First-principles data

alpha-manganese telluride | r2SCAN meta-GGA | density: 6.19 g/cm³ | energy above competing phases: 48 meV/atom | cohesive energy: 3.31 eV/atom [experiment: density 6.2 g/cm³ (hexagonal), cohesive energy 585 kJ/mol (heats of formation)]
germanium (Ge) | r²SCAN+rVV10 | density: 5.34 g/cm³ | energy above competing phases: -1 meV/atom | cohesive energy: 4.06 eV/atom [experiment: density 5.323 g/cm³ (diamond cubic, 293 K), cohesive energy 3.85 eV per atom (experimental)]
Mg2CdTe3 [Cc] | r2SCAN meta-GGA | density: 4.40 g/cm³ | energy above competing phases: 2 meV/atom | cohesive energy: 2.78 eV/atom
Mg2MnF6 [P-31m, No. 162] | r²SCAN+U | density: 3.49 g/cm³ | energy above competing phases: 23 meV/atom
holmium(III) sulfide (Ho2S3) [Pnma, No. 62] | HSE06+D3 | density: 7.02 g/cm³ | energy above competing phases: -63 meV/atom [experiment: Ho2S3 (monoclinic, P21/m): density 5.92 g/cm³]
YCu [Cmcm] | r2SCAN meta-GGA | density: 5.88 g/cm³ | energy above competing phases: 11 meV/atom | cohesive energy: 4.24 eV/atom | states at Fermi level: 0.83 per eV per atom
SrAu3Ge [P4/nmm, No. 129] | r2SCAN meta-GGA | density: 11.27 g/cm³ | energy above competing phases: -21 meV/atom | cohesive energy: 3.73 eV/atom | states at Fermi level: 0.43 per eV per atom
Mn2Al13 [P-1, No. 2] | r2SCAN meta-GGA | density: 3.27 g/cm³ | energy above competing phases: 62 meV/atom | cohesive energy: 3.61 eV/atom | states at Fermi level: 0.37 per eV per atom
Mg2GeSiN4 [Pc, No. 7] | r²SCAN+rVV10 | density: 3.84 g/cm³ | energy above competing phases: 3 meV/atom | cohesive energy: 5.07 eV/atom
Al2IrO6 [P321, No. 150] | r2SCAN meta-GGA | density: 6.70 g/cm³ | energy above competing phases: 84 meV/atom | cohesive energy: 5.56 eV/atom
olivine-type CaYGaO4 | r2SCAN meta-GGA | density: 4.43 g/cm³ | energy above competing phases: -17 meV/atom | cohesive energy: 6.00 eV/atom
chromium diboride (CrB2) [R-3m, No. 166] | r2SCAN meta-GGA | density: 5.26 g/cm³ | energy above competing phases: 13 meV/atom | cohesive energy: 5.63 eV/atom | states at Fermi level: 0.33 per eV per atom [experiment: CrB2 (P6/mmm): density 5.2 g/cm³ (ceramic, bulk density)]
wurtsalt ZnZrN2 | r²SCAN+rVV10 | density: 6.29 g/cm³ | energy above competing phases: -53 meV/atom | cohesive energy: 5.49 eV/atom
LaV3O9 [C2221] | r2SCAN meta-GGA | density: 3.44 g/cm³ | energy above competing phases: 28 meV/atom | cohesive energy: 6.15 eV/atom
Bi2Ge3Se6 [R-3m] | rev-vdW-DF2 | density: 6.58 g/cm³ | energy above competing phases: 11 meV/atom
BaY2O2 [I4/mmm, No. 139] | r2SCAN meta-GGA | density: 3.95 g/cm³ | energy above competing phases: 77 meV/atom | cohesive energy: 5.70 eV/atom | states at Fermi level: 0.50 per eV per atom
calcium pyroarsenate (Ca2As2O7) [C2, No. 5] | r2SCAN meta-GGA | density: 3.59 g/cm³ | cohesive energy: 4.98 eV/atom
vanadium dihydride (VH2) [I4/mmm, No. 139] | r2SCAN meta-GGA | density: 4.44 g/cm³ | energy above competing phases: -96 meV/atom | cohesive energy: 3.40 eV/atom | states at Fermi level: 0.41 per eV per atom [experiment: VH2 (Fm-3m): density 4.51 g/cm³, cohesive energy 3.42 eV per atom]
V5SiB2 [I4/mcm, No. 140] | r2SCAN meta-GGA | density: 5.71 g/cm³ | energy above competing phases: -41 meV/atom | cohesive energy: 5.81 eV/atom | states at Fermi level: 0.42 per eV per atom
AgCu2AsS4 [I-42m] | r2SCAN meta-GGA | density: 4.68 g/cm³ | energy above competing phases: 21 meV/atom | cohesive energy: 3.41 eV/atom
Hf4TaOs5 [P4/mmm, No. 123] | r2SCAN meta-GGA | density: 18.24 g/cm³ | energy above competing phases: 22 meV/atom | cohesive energy: 8.08 eV/atom | states at Fermi level: 0.28 per eV per atom
Pr4Ga3Ge [Pmm2] | r2SCAN meta-GGA | density: 6.58 g/cm³ | energy above competing phases: 3 meV/atom | states at Fermi level: 0.52 per eV per atom
Mg2TeSe [R3m, No. 160] | r2SCAN meta-GGA | density: 3.54 g/cm³ | energy above competing phases: 30 meV/atom | cohesive energy: 3.29 eV/atom
CoSeS [Pmn21, No. 31] | r2SCAN meta-GGA | density: 5.92 g/cm³ | energy above competing phases: 22 meV/atom | cohesive energy: 3.77 eV/atom | states at Fermi level: 0.28 per eV per atom
SrMg2(PO4)2 [P-3, No. 147] | r2SCAN meta-GGA | density: 2.91 g/cm³ | energy above competing phases: 24 meV/atom | cohesive energy: 5.60 eV/atom
Pt2CuIn [P4/mmm] | r2SCAN meta-GGA | density: 15.31 g/cm³ | energy above competing phases: 9 meV/atom | cohesive energy: 4.84 eV/atom | states at Fermi level: 0.26 per eV per atom
Ti4ZnBi2 [I4/mcm, No. 140] | r²SCAN+rVV10 | density: 8.01 g/cm³ | energy above competing phases: -16 meV/atom | cohesive energy: 4.04 eV/atom | states at Fermi level: 0.625 per eV per atom
Pd6Te [R-3m, No. 166] | r2SCAN meta-GGA | density: 11.43 g/cm³ | energy above competing phases: 43 meV/atom | cohesive energy: 3.97 eV/atom | states at Fermi level: 0.67 per eV per atom
La8Ge5Se [I-4, No. 82] | r2SCAN meta-GGA | density: 6.33 g/cm³ | energy above competing phases: 27 meV/atom | cohesive energy: 4.93 eV/atom | states at Fermi level: 1.03 per eV per atom
Sc4TiN5 [I4/mmm] | r2SCAN meta-GGA | density: 4.52 g/cm³ | energy above competing phases: 15 meV/atom | cohesive energy: 6.60 eV/atom | states at Fermi level: 0.15 per eV per atom
AcVO4 [I41/a, No. 88] | r2SCAN meta-GGA | density: 6.54 g/cm³ | cohesive energy: 6.55 eV/atom
CoTa3S6 [P6322, No. 182] | r2SCAN meta-GGA | density: 7.60 g/cm³ | energy above competing phases: -16 meV/atom | cohesive energy: 5.80 eV/atom | states at Fermi level: 0.32 per eV per atom